TaNbV3 [Cm], at 12 GPa by SevenNet-0 (machine-learned potential) (remark: without LO-TO splitting) -> highest Γ-point phonon frequency 242 cm^-1